Computed values

[r2SCAN] silver indium telluride (I-42d), Sc_In center, site fraction 1/8: substitution energy = -1.66 eV
[r2SCAN] Pt2 S3 Se5 V2 (P1): largest spin moment on one atom = 1.190 μB
[r2SCAN] Ba1 Pt1 Zn3 (010) (Cmc21), 18.0 Å thick layer (remark: doubtful: the cells may differ in a second way, such as a distortion that only some of them made, so their differences needn't come from the stated change): work function = 2.81 eV
[PBEsol] ZrRuCoGa (F-43m): density of states within about 0.4 eV of the Fermi level = 0.288 states/eV per atom